Calculated properties

1. YSi [P21/m]: PET-OMAD-S (machine-learned potential) volume 21.0 Å³/atom